SG4 predicts that LaY3Ag2 (P4/mmm) has a density of states within about 0.2 eV of the Fermi level of 1.141 states/eV per atom.
WC gives BaAuZn2 (R-3m) a density of states within about 0.2 eV of the Fermi level of 0.694 states/eV per atom and a mean Fermi velocity of 5.082 10⁵ m/s.
HSE06 hybrid DFT gives SrCa2O3 (Immm) a calculated band gap of 4.17 eV.
PET-OMat-S (machine-learned potential) gives MnGaGe (P4/nmm) (biaxial ε∥ = -2.4%, (100) plane) an energy relative to the unstrained cell of 9.534 meV/atom and a mean in-plane stress, positive in tension of -4.562 GPa.
DFT (PBEsol) gives Mg2Pb3S5 (R-3m) a volume of 22.3 Å³ per atom.
DFT (PBEsol) gives BeZn2S2Se (P3m1) (remark: without LO-TO splitting) a top optical phonon of 583 cm⁻¹.
AM05 gives ordered Ta4Al0.5Ga0.5Ge (P422) a density of states within about 0.4 eV of the Fermi level of 0.600 states/eV per atom.
r2SCAN meta-GGA gives NiSn (P63/mmc) (on the lattice of AuSn) a net moment of 0.00 μB per atom.